{"formula": "TaVMo₂Se₈", "case": "sheet", "xc": "HSE03", "remark": "doubtful: this k-mesh is coarse for a metal", "vacuum work function [eV]": 5.60}
{"formula": "NbCoTe₂", "case": "sheet, +2% in-plane biaxial strain", "xc": "DFT-r2SCAN", "vacuum work function [eV]": 4.69}
{"formula": "PbIn₂Te₄", "case": "sheet", "xc": "DFT-PBE", "vacuum work function [eV]": 5.27}
{"formula": "Mo₂GeO₂", "case": "sheet", "xc": "DFT-PBE", "vacuum work function [eV]": 4.69}
{"formula": "cupric oxide", "case": "sheet, in the SnO lattice", "xc": "DFT-HSE06", "remark": "doubtful: this k-mesh is coarse for a metal", "vacuum work function [eV]": 4.80}
{"formula": "Re2Te3S", "case": "sheet, on the lattice of W2Te3S", "xc": "DFT-PBEsol", "remark": "doubtful", "vacuum work function [eV]": 4.41}
{"formula": "MoReS₄", "case": "sheet", "xc": "DFT (LDA)", "vacuum work function [eV]": 4.69}
{"formula": "NbMoTe₄", "case": "sheet", "xc": "DFT-r2SCAN", "vacuum work function [eV]": 4.99}